a-InTaO_x (In:Ta = 5:1) / r²SCAN (remark: a learned potential made the glass; not checked against measurements) / average length of In-O bonds: 2.187 Å / average length of Ta-O bonds: 2.016 Å / average CN of In: 5.62 / average CN of Ta: 6.00 / average CN of O: 3.41